crystal; symmetry; method; result
BaNp₂S₄; Cmcm, No. 63; r2SCAN+rVV10; magnetic moment at the Np site 3.59 μ_B
CoRhAs; Pnma; r2SCAN; "magnetic moment at the Co site 0.85 μ_B; magnetic moment at the Rh site 0.06 μ_B"
Eu₃Gd(PO₄)₄; Cm, No. 8; r2SCAN; magnetic moment at the Gd site 6.89 μ_B
LaCo₄Ga; P6̄m2, No. 187; r2SCAN; "magnetic moment at the La site -0.25 μ_B; magnetic moment at the Ga site -0.04 μ_B"